r2SCAN+rVV10 run on orthorhombic Tl₂RuBrCl₅ (space group Fmm2, No. 42) finished: hole DOS effective mass = 6.1 m0, VB effective density of states at room temperature = 3.8e+20 cm^-3, spacing between the uppermost valence band and the next one of like spin = 0.48 eV
r2SCAN run on monoclinic bismuth gold oxide BiAuO₂ (space group P2₁/m, No. 11) finished: hole DOS effective mass = 2.2 m0, VB effective density of states at room temperature = 8e+19 cm^-3, VB1–VB2 splitting = 0.37 eV
r2SCAN+rVV10 run on monoclinic yttrium protactinium selenide YPaSe₄ (space group C2/m, No. 12) finished: hole DOS effective mass = 0.79 m0, VB effective density of states at room temperature = 1.8e+19 cm^-3, VB1–VB2 splitting = 0.69 eV
r2SCAN+rVV10 run on monoclinic CuS₂Br (space group P2₁/c, No. 14) finished: hole DOS effective mass = 3.0 m0, VB effective density of states at room temperature = 1.3e+20 cm^-3, VB1–VB2 splitting = 0.00 eV
r2SCAN+rVV10 run on ZrSe3 (space group Cmcm) finished: hole DOS effective mass = 1.3 m0, VB effective density of states at room temperature = 3.9e+19 cm^-3, VB1–VB2 splitting = 0.00 eV
r2SCAN+rVV10 run on monoclinic InAtBr₂ (space group C2/m, No. 12) finished: hole DOS effective mass = 1.5 m0, VB effective density of states at room temperature = 4.6e+19 cm^-3, VB1–VB2 splitting = 0.07 eV
r2SCAN+rVV10 run on C14H13AgBF4N5 (space group P-1) finished: hole DOS effective mass = 10 m0, VB effective density of states at room temperature = 8e+20 cm^-3, VB1–VB2 splitting = 0.24 eV
r2SCAN+rVV10 run on monoclinic FePS₃ (space group C2/m, No. 12) finished: hole DOS effective mass = 8.8 m0, VB effective density of states at room temperature = 6.6e+20 cm^-3, spacing between the uppermost valence band and the next one of like spin = 0.03 eV
r2SCAN+rVV10 run on AgCdBr4 (space group P2/m) finished: hole DOS effective mass = 4.5 m0, VB effective density of states at room temperature = 2.4e+20 cm^-3, spacing between the uppermost valence band and the next one of like spin = 0.06 eV
r2SCAN+rVV10 run on orthorhombic InOCl (space group Pmmn, No. 59) finished: hole DOS effective mass = 6.1 m0, VB effective density of states at room temperature = 3.8e+20 cm^-3, VB1–VB2 splitting = 0.00 eV
r2SCAN run on ZrB12H12 (space group C2/c) finished: hole DOS effective mass = 2.3 m0, VB effective density of states at room temperature = 8.8e+19 cm^-3, spacing between the uppermost valence band and the next one of like spin = 0.86 eV
r2SCAN+rVV10 run on monoclinic barium tin iodide BaSnI₄ (space group C2/m, No. 12) finished: hole DOS effective mass = 2.1 m0, VB effective density of states at room temperature = 7.6e+19 cm^-3, VB1–VB2 splitting = 0.81 eV
r2SCAN+rVV10 run on C2H8CoMoN2O4 (space group P21/c) finished: hole DOS effective mass = 7.1 m0, VB effective density of states at room temperature = 4.8e+20 cm^-3, spacing between the uppermost valence band and the next one of like spin = 0.00 eV, energy distance to the opposite-spin VBM = 0.40 eV
r2SCAN+U+rVV10 run on orthorhombic V₂O₂IBr (space group Pmm2, No. 25) finished: hole DOS effective mass = 1.9 m0, VB effective density of states at room temperature = 6.7e+19 cm^-3, spacing between the uppermost valence band and the next one of like spin = 0.51 eV
r2SCAN+rVV10 run on monoclinic C₁₂H₁₂O₆P₂Pb (space group C2/c, No. 15) finished: hole DOS effective mass = 13 m0, VB effective density of states at room temperature = 1.1e+21 cm^-3, VB1–VB2 splitting = 0.00 eV
r2SCAN+U+rVV10 run on monoclinic In₂VCl₂F₂ (space group C2/m, No. 12) finished: hole DOS effective mass = 8.5 m0, VB effective density of states at room temperature = 6.3e+20 cm^-3, spacing between the uppermost valence band and the next one of like spin = 0.00 eV
r2SCAN+rVV10 run on monoclinic cadmium fluoride CdF₄ (space group C2/m, No. 12) finished: hole DOS effective mass = 9.1 m0, VB effective density of states at room temperature = 6.9e+20 cm^-3, VB1–VB2 splitting = 0.01 eV
r2SCAN+rVV10 run on monoclinic CuOF₂ (space group C2/m, No. 12) finished: hole DOS effective mass = 12 m0, VB effective density of states at room temperature = 1.1e+21 cm^-3, spacing between the uppermost valence band and the next one of like spin = 0.13 eV
r2SCAN+rVV10 run on monoclinic Sb₃SBr₇ (space group Cm, No. 8) finished: hole DOS effective mass = 4.8 m0, VB effective density of states at room temperature = 2.6e+20 cm^-3, VB1–VB2 splitting = 0.12 eV
r2SCAN+rVV10 run on monoclinic LiHAt (space group C2/m, No. 12) finished: hole DOS effective mass = 5.4 m0, VB effective density of states at room temperature = 3.1e+20 cm^-3, VB1–VB2 splitting = 0.00 eV
r2SCAN+U+rVV10 run on FePdBr6 (space group C2/m) finished: hole DOS effective mass = 1.7 m0, VB effective density of states at room temperature = 5.7e+19 cm^-3, spacing between the uppermost valence band and the next one of like spin = 0.06 eV
r2SCAN+rVV10 run on orthorhombic C₈H₆O₅Zn (space group Pca2₁, No. 29) finished: hole DOS effective mass = 9.4 m0, VB effective density of states at room temperature = 7.2e+20 cm^-3, VB1–VB2 splitting = 0.00 eV
r2SCAN+rVV10 run on monoclinic TlBSe₄ (space group C2/c, No. 15) finished: hole DOS effective mass = 2.5 m0, VB effective density of states at room temperature = 1e+20 cm^-3, VB1–VB2 splitting = 0.27 eV
r2SCAN+rVV10 run on Li2H4TeO6 (space group C2/c) finished: hole DOS effective mass = 9.7 m0, VB effective density of states at room temperature = 7.6e+20 cm^-3, VB1–VB2 splitting = 0.00 eV
r2SCAN+rVV10 run on monoclinic HgSb₂Se₂Cl₂ (space group C2/m, No. 12) finished: hole DOS effective mass = 0.74 m0, VB effective density of states at room temperature = 1.6e+19 cm^-3, VB1–VB2 splitting = 0.30 eV
r2SCAN+rVV10 run on triclinic Na(NO₃)₂(O₂) (space group P-1, No. 2) finished: hole DOS effective mass = 9.4 m0, VB effective density of states at room temperature = 7.2e+20 cm^-3, spacing between the uppermost valence band and the next one of like spin = 0.40 eV
r2SCAN+U+rVV10 run on MgV2Cl6 (space group C2/m) finished: hole DOS effective mass = 9.0 m0, VB effective density of states at room temperature = 6.8e+20 cm^-3, spacing between the uppermost valence band and the next one of like spin = 0.00 eV
r2SCAN+U+rVV10 run on orthorhombic Mn(OH)Cl (space group Pnma, No. 62) finished: hole DOS effective mass = 13 m0, VB effective density of states at room temperature = 1.2e+21 cm^-3, spacing between the uppermost valence band and the next one of like spin = 0.00 eV
r2SCAN+rVV10 run on monoclinic PaOBr (space group C2/m, No. 12) finished: hole DOS effective mass = 13 m0, VB effective density of states at room temperature = 1.1e+21 cm^-3, spacing between the uppermost valence band and the next one of like spin = 0.00 eV
r2SCAN+rVV10 run on orthorhombic NaCl·H₂O (space group Pmma, No. 51) finished: hole DOS effective mass = 9.3 m0, VB effective density of states at room temperature = 7.2e+20 cm^-3, VB1–VB2 splitting = 0.00 eV
r2SCAN+rVV10 run on CaHBr (space group Cmcm) finished: hole DOS effective mass = 11 m0, VB effective density of states at room temperature = 8.7e+20 cm^-3, VB1–VB2 splitting = 0.01 eV
r2SCAN+rVV10 run on monoclinic tin niobium chloride Sn₂NbCl₈ (space group C2/m, No. 12) finished: hole DOS effective mass = 3.7 m0, VB effective density of states at room temperature = 1.8e+20 cm^-3, spacing between the uppermost valence band and the next one of like spin = 1.49 eV